Simulation summary

Cd2Hg4STe5 in P3m1, +1.5% uniaxial strain along [1-100]; DFT-PBEsol; volume 32.9 Å³/atom
W₂Mo₂Se₇S in P1; r2SCAN+D3(BJ); volume 20.2 Å³/atom
Li2AlGaI8 in C2, +0.75% uniaxial strain along [001]; DFT-PBEsol; energy relative to the unstrained cell 0.034 meV/atom; uniaxial stress, positive in tension 0.038 GPa
AgHg₂AlTe₄ in I4̄2m, at 1.5 GPa; r2SCAN+rVV10; volume 31.5 Å³/atom